First-principles data

At the DD-PBE0 on HSE06 geometries level, the Ag_Zn–In_Zn center in zincite (zinc(II) oxide) (charge +1, spin 1/2, about C1 symmetry, nucleus: Zn with 4 O at 1.96 to 1.99 Å, 3.06 Å from the atom with the most spin) (remark: the isotropic part lacks core polarization) shows a ⁶⁷Zn isotropic hyperfine interaction A_iso of -5.71 MHz and a Zn-67 anisotropic HFCC A_dip (A∥ = A_iso + 2A_dip) of 0.78 MHz.